Calculated properties

Compound, Case, Method, Remark, Result
TiN(111) with a complete O monolayer at the would-be N positions and 1/3 ML of H bound to O, "C atom (bonded to 3 H and O; one of 4 alike) of intact adsorbed Hf(OMe)4, coverage 1.08 per nm²", RPBE ΔSCF on r2SCAN+rVV10 geometries, not checked against measurements; an idealized termination; the hole is probably overscreened in this small cell, "core-level C 1s binding-energy shift (relative to C bonded to 3 H and O in gaseous Hf(OMe)4, after adding the adsorbate-free surface's work function) -1.08 eV"
Si(nPr)(OMe)3 adsorbed on bare Mo(110), "coverage 0.65 per nm², intact", rev-vdW-DF2, "at best metastable, as a reacted form is lower in r2SCAN+rVV10", shortest adsorbate–surface O–Mo distance 2.31 Å